Computed values

According to DFT (r2SCAN), Pd on Zr's site in monoclinic ZrO2 (P21/c) (net spin 1 μB at charge +1 and 0 μB at charge 0) (remark: the same atoms are lower as another defect; the host also self-traps holes; from an extrapolated curve; such barriers missed their lab check, and real ones can be far lower) has a classical capture barrier from the configuration-coordinate curves (hole capture at charge 0) of 0.18 eV and a Marcus capture barrier (hole capture at charge 0) of 0.18 eV.
According to DFT (r2SCAN), Zn in an interstitial position (Zn_i) in zinc blende InAs (charge +2) has a distance from Zn to As (the 4 nearest As) of 2.60 Å, a distance from Zn to In (the 3 nearest In) of 3.19 Å and a distance from Zn to In (the 4th to 6th nearest In) of 3.21 Å.
At the rev-vdW-DF2 level, SiH2Cl2* on NbSi2(10-12) (Si-terminated) with 16.3 F per nm² pre-adsorbed (1.53 nm² cell) (remark: this method missed its lab check on clean surfaces; the surface itself rearranges; the layer rearranges into a lower form than its reference; it may split as it lands; may include a further rebuilding of the surface) shows an adsorption energy (negative if bound) of -0.38 eV.
At the DFT (r2SCAN) level, an O atom (bonded to 2 In and 1 Ga; 1.63 Å from the defect) at interstitial H (charge +1; as a hydroxyl; nearest metals In at 2.5 Å, In at 2.6 Å, Ga at 2.6 Å, Zn at 2.7 Å and In at 2.7 Å) in amorphous oxide with a metal composition of In:Ga:Zn = 2:1:3 (remark: not checked against measurements; a learned potential made the glass; without the cell's charged background, about 0.2 eV higher per unit of positive charge; with the core hole its sign may differ) shows an initial-state O 1s binding-energy shift (relative to its element's mean in the defect-free film) of 0.00 eV and an initial-state O 1s binding-energy shift (relative to the same atom without the defect) of 0.38 eV.
According to rev-vdW-DF2, the band of the bend of OH bonded to two Al (mixed with the Al-O stretch of O bonded to two Al and Zn; the 3rd highest in wavenumber of 4 such; 4 modes per cell) at the reacting site after the step O-SiMe3* + ZnEt2 → O-ZnEt* + SiMe3Et (earlier: SiMe3(NMe2) binds at O-H and loses NMe2 as HNMe2) on hydroxylated α-Al2O3(0001) surface with 15.3 bridging OH groups per nm² (1.4 nm² cell) (remark: not checked against measurements; the product may have lower forms; less sure, as it couples to atoms that were held) has an infrared intensity (per cell, field normal to the surface) of 53 km/mol.
According to DFT (r2SCAN), diffusion of the pair of substitutional S and a vacancy on Al sites along the Σ5 (310)[001] symmetric tilt grain boundary in CsCl-type RuAl (remark: not checked against measurements; the defect's lowest form includes an antisite, and might come apart; not relaxed in its magnetic state) has a segregation energy from the same defect in bulk RuAl (negative if bound) of -2.14 eV.
At the hybrid DFT (HSE06) level, a defect pair of a Si interstitial and a substitutional As atom (Si_i–As_Si) in diamond cubic Si (No. 227) (net spin 1 μB at charge 0 and 0 μB at charge -1) (remark: it has rearranged away from the named sites) shows a mass-weighted displacement ΔQ between the charge states (0/-1) of 5.63 amu^½ Å and a largest displacement of an atom between the charge states (0/-1) of 0.61 Å.
At the DFT (r2SCAN) level, GaP (F-43m) with Te on 6.25% of the P sites (1.5×10²¹ cm⁻³) (periodic array of neutral dopants, at the undoped r2SCAN lattice, no spin-orbit coupling) (remark: not checked against measurements; the sampled k-points may miss some valleys) shows a Fermi level above the conduction band edge of 0.374 eV.